[DD-r²SCANH] CdCu2S2SiTe2 in C2, -2% uniaxial deformation along [001]: calculated band gap = 1.78 eV
[DFT-PBEsol] CN2Nb2Ti in P3m1: volume = 10.6 Å³ per atom
[DFT (r2SCAN)] ClIO2PbSrZn in Cm: formation energy = -1.87 eV per atom
[vdW-DF2] LiSTl in P4/nmm: calculated band gap = 1.09 eV
[DFT-PBEsol] Pb3S2Se in C2/c, -1.6% (001) biaxial strain: calculated band gap = 0.00 eV
[DFT (r2SCAN)] Ti2RuPtGa2 in P-6m2: resistivity times mean free path, ρλ (along c) = 9.114 10⁻¹⁶ Ω m²
[hybrid DFT (HSE06)] TiTaRe2 in Pmmm: formation energy = -0.36 eV per atom
[DFT-PBEsol] B2InSeZr4 in P-6m2: phonon-limited resistivity at 300 K = 45.6 μΩ cm
[r²SCAN+rVV10] IrNiGe2 in Pmc21: volume = 14.3 Å³ per atom
[DD-RSH-CAM] GeBi2Te4 in R-3m: calculated smallest direct gap = 0.815 eV; vs experimental value: band gap 0.18 eV
[SCAN] ordered Zr0.25Ti0.75S2 in R-3m (remark: doubtful: it includes the strain energy of another functional's geometry): formation energy = -1.56 eV per atom
[SevenNet-l3i5 (machine-learned potential)] AlBaPdSi2 in I4mm: bulk modulus = 80 GPa
[DFT (r2SCAN)] ReFe2Ni in P4/mmm, at 2.5 GPa: mean Fermi velocity = 2.774 10⁵ m/s, spin polarisation near the Fermi level = 39.96 %, largest spin moment on one atom = 2.209 μB
[DFT (r2SCAN)] Na3WO3F3 in R3: static dielectric constant = 5.9
[LAK] BaYTe2 in P4/mmm: density of states within about 0.2 eV of the Fermi level = 0.479 states/eV per atom, mean Fermi velocity = 5.775 10⁵ m/s
[DFT (r2SCAN)] CuTe4Zn3 in P-43m: formation energy = -0.41 eV per atom
[DFT-PBEsol] AuF6Y in R-3 (remark: without LO-TO splitting): highest zone-center phonon = 574 cm⁻¹
[revTPSS] BaMgCu in P-6m2: density of states within about 0.2 eV of the Fermi level = 0.670 states/eV per atom, mean Fermi velocity = 4.940 10⁵ m/s
[MVS] ordered Mg0.75Zn0.25O in C2/m, at 3 GPa: calculated band gap = 4.55 eV
[DFT (r2SCAN)] Co4HfNbSi4 in Cmmm (remark: without LO-TO splitting): highest zone-center phonon = 547 cm⁻¹
[DFT-PBEsol] beta-digallium triselenide, +4.5% (010) biaxial strain: lowest optical phonon at the zone centre (negative if imaginary) = 48.61 cm⁻¹
[DFT (LDA)] Ag2CuMg in I4/mmm, +2.4% equibiaxial strain in (110), other strain components zero: density of states within about 0.2 eV of the Fermi level = 0.293 states/eV per atom, mean Fermi velocity = 12.10 10⁵ m/s, energy relative to the unstrained cell = 12.35 meV/atom, mean in-plane stress, positive in tension = 5.334 GPa
[r²SCAN+D3(BJ)-ATM+SOC] Cl5Na2Sc in P4/mmm: calculated band gap = 3.56 eV
[vdW-DF-cx] ordered BaGaTa0.5Nb0.5O5 in P-1 (remark: doubtful: it includes the strain energy of another functional's geometry): formation energy = -2.79 eV per atom
[DFT (r2SCAN)] MgS2Se4Sr5 in C2/m: volume = 28.2 Å³ per atom
[BEEF-vdW] Au2Hg2Sc2TeS5 in P1: calculated smallest direct gap = 1.710 eV
[hybrid DFT (HSE06)] SrCaO2 in R-3m, -4.5% biaxial strain in the (11-20) plane, other dimensions held: calculated band gap = 4.77 eV
[DFT-PBEsol] ordered CaS0.25Se0.75 in P4/mmm: formation energy = -2.09 eV per atom
[r²SCAN+D3(BJ)] zirconium(IV) telluride in R-3m, -1% (0001) biaxial strain: lowest optical phonon at the zone centre (negative if imaginary) = 101.7 cm⁻¹
[PBEsol0+SOC] BaAsH in P21/m: lowest optical phonon at the zone centre (negative if imaginary) = 51.99 cm⁻¹
[TASK] BeCuP in F-43m: hole mass (harmonic mean over directions) = 0.250 m_e
[hybrid DFT (HSE06)] Rh3Zr in R-3m: density of states within about 0.4 eV of the Fermi level = 0.569 states/eV per atom, highest zone-centre vibration of the computed cell = 235.4 cm⁻¹